Relaxed structures from a DFT study of the gas-phase ligand exchange B(CH2CH3)(CH3)2 + Zn(C2H5)2 → B(CH2CH3)2(CH3) + Zn(C2H5)(CH3)

They can include metastable forms and fragments. Learned potentials proposed many of the starting structures.

An intermediate (1 B, 8 C, 21 H and 1 Zn atoms, singlet), relaxed in ωB97X-D3(BJ):
31
pbc="F F F"
C 1.113 1.006 2.957
H 0.064 0.917 3.287
H 1.57 0.007 3.059
H 1.62 1.668 3.678
C 1.214 1.538 1.525
H 2.276 1.737 1.292
H 0.725 2.528 1.482
B 0.622 0.587 0.348
C 0.709 1.577 -1.06
H 1.765 1.882 -1.122
H 0.097 2.467 -0.855
H 0.455 1.324 -2.119
C 1.635 -0.767 0.224
H 1.504 -1.618 -0.489
H 1.618 -1.265 1.205
H 2.66 -0.412 0.03
Zn -0.084 -0.519 -1.321
C -0.959 0.106 0.743
H -0.83 -0.401 1.713
H -1.493 -0.694 0.167
C -1.94 1.274 0.869
H -1.533 2.057 1.526
H -2.136 1.745 -0.108
H -2.912 0.962 1.284
C -0.769 -1.645 -2.766
H 0.022 -1.769 -3.526
H -1.589 -1.109 -3.276
C -1.258 -3.019 -2.285
H -0.451 -3.595 -1.801
H -1.643 -3.639 -3.112
H -2.072 -2.928 -1.545
